Boltzmann equation in r2SCAN+rVV10 run on zinc-blende HgTe, temperature: 300 finished: r2SCAN BTE mode-averaged phonon linewidth normalized by frequency at room temperature = 10.38 %
Boltzmann equation in r2SCAN run on orthorhombic Cs₄Mg₃Br₄Cl₆ (space group #64) finished: r2SCAN BTE mode-averaged phonon linewidth normalized by frequency at room temperature = 10.39 %